Calculated properties

At the PBEsol on r²SCAN+rVV10 geometries level, Fe in place of Ti at the 180° domain wall on (110) in tetragonal PbTiO3 (with a and b clamped to SrTiO3, charge -1, defect at (0.5, 0.5, 0.5) of the non-polar parent's cell, one defect per 91 Å² of wall) (remark: not checked against measurements; uncorrected for its images' field, which can attract the wall) shows an E$_{bind}$ (defect–wall, positive when attractive) of 0.017 eV and a defect energy offset between the two domains, magnitude of 0.000 eV.

At the DFT-PBEsol level, the band of the Mo-C stretch of CH3 bonded to Mo and Si (mixed with the skeletal bend at Si bonded to three C and three Mo; symmetric Mo-Si stretch of Si bonded to three C and three Mo; one mode per cell) at the reacting site before the step Cl* + SiMe3* → SiMe3Cl (earlier: SiMe3Cl dissociates at its bond to Cl) on pristine Mo(110) slab (1.1 nm² surface cell) (remark: such values missed their lab check in r2SCAN+rVV10) shows an ω$_{harm}$ of 330 cm-1.

At the DFT-r2SCAN level, non-polar orthorhombic (Pbcn) Hf0.5Zr0.5O2 with Se on 6.25% of the anion sites (stress-free, one quasi-random Hf16Zr16O60Se4 cell) (remark: not checked against measurements) shows a shortest pseudocubic lattice parameter of 5.055 Å, an intermediate-length cell edge in the pseudocubic setting of 5.293 Å and a longest edge of the pseudocubic cell of 5.764 Å.

At the CCSD(T)//ωB97X-D3(BJ) level, the gas-phase dissociative electron attachment e⁻ + SiF3(OtBu) → SiF3 + OtBu⁻ (remark: not checked against measurements) shows a thermochemical onset at 0 K of 3.72 eV.